{"formula": "C7H6As2", "sg": "P21, monoclinic", "xc": "HSE06+D3", "theoretical density [g/cc]": 2.079, "average distance from each atom to its closest neighbor [angstrom]": 1.231, "unit-cell parameter a [angstrom]": 8.074, "cell length b [angstrom]": 6.074, "c [angstrom]": 8.513, "angle between the a and c axes of the conventional cell [deg]": 113.3}
{"formula": "Co1 Mg1 Sn2", "sg": "Cmcm, orthorhombic", "xc": "revTPSS", "average DOS within approximately ±0.2 eV of the Fermi level [states/eV per atom]": 0.386}
{"formula": "Ti5Al2C3 MAX phase", "case": "-1% uniaxial strain parallel to [11-20]", "xc": "DFT (r2SCAN)", "average DOS within approximately ±0.2 eV of the Fermi level [states/eV per atom]": 0.316, "strain energy [meV/atom]": 1.364, "σ (uniaxial, tension positive) [GPa]": -3.346}
{"formula": "Nb1 Se8 Ti3", "sg": "P-6m2, hexagonal", "xc": "r2SCAN+D3(BJ)", "volume [Å³/atom]": 21.7}
{"formula": "Mo4 Zr1", "sg": "I4/m, tetragonal", "xc": "DFT (r2SCAN)", "volume [Å³/atom]": 16.7}
{"formula": "Al6 Ga2 Mn1", "sg": "P-62m, hexagonal", "xc": "r2SCAN+rVV10", "enthalpy of formation [eV atom⁻¹]": -0.03}
{"formula": "perovskite KNiF3", "sg": "Pm-3m, cubic", "case": "ε_biax = +1.5% in the (001) plane, all other strains zero", "xc": "DFT (r2SCAN)", "net spin moment [μ_B/atom]": 0.00}
{"formula": "Ge1 Li4 S6 Si1", "sg": "Cm, monoclinic", "xc": "hybrid DFT (HSE06)", "computed smallest direct gap [eV]": 2.416}